Computed values

formula, space group, theory, cell volume per atom [Å³/atom]
orthorhombic La-Ti-Sn compound LaTi2Sn, "Cmcm, No. 63", DFT (r2SCAN), 24.6
monoclinic calcium platinum ruthenium oxide Ca2PtRuO6, "C2/m, No. 12", DFT (r2SCAN), 11.6